DFT results

Task: estimate the PET-MAD-S 1.6 (machine-learned potential) result for Mg3PdGa2Al3 (P-62m).
Answer: lowest optical phonon at the zone centre (negative if imaginary) 114.0 cm⁻¹

Task: estimate the PET-OMAD-S (machine-learned potential) result for tetragonal Ba4In (I4/m).
Answer: lowest optical phonon at the zone centre (negative if imaginary) 49.10 cm⁻¹

Task: estimate the LDA result for cubic LiPtNiGa (F-43m).
Answer: lowest optical phonon at the zone centre (negative if imaginary) 156.8 cm⁻¹

Task: estimate the HSE06 result for La2Ni2SnSiAs2 (P4mm).
Answer: lowest optical phonon at the zone centre (negative if imaginary) 38.19 cm⁻¹

Q: What does PBEsol give for purple plague (AuAl2)?
A: The lowest optical phonon at the zone centre (negative if imaginary) is 229.1 cm⁻¹.

Q: What does PBEsol give for trigonal CaGe2S3 (P-3m1)?
A: The lowest optical phonon at the zone centre (negative if imaginary) is 19.41 cm⁻¹.

Task: estimate the PET-OMat-S (machine-learned potential) result for orthorhombic La3Pd2Ge2 (Immm).
Answer: lowest optical phonon at the zone centre (negative if imaginary) 28.14 cm⁻¹

Task: estimate the MACE-MPA-0 (machine-learned potential) result for trigonal CaCdZn2O4 (P3m1).
Answer: lowest optical phonon at the zone centre (negative if imaginary) 36.99 cm⁻¹

Q: What does PET-OMat-S (machine-learned potential) give for tetragonal MnCu4Hg5 (P4/mmm)?
A: The lowest optical phonon at the zone centre (negative if imaginary) is 32.24 cm⁻¹.

Task: estimate the MACE-MPA-0 (machine-learned potential) result for rhombohedral Ir3Si4 (R-3m).
Answer: lowest optical phonon at the zone centre (negative if imaginary) 62.51 cm⁻¹

Q: What does PET-OMat-S (machine-learned potential) give for cubic BeTiIrAl (F-43m)?
A: The lowest optical phonon at the zone centre (negative if imaginary) is 175.8 cm⁻¹.

Q: What does HSE06 give for cubic Mg2NiCd (Fm-3m)?
A: The lowest optical phonon at the zone centre (negative if imaginary) is 79.40 cm⁻¹.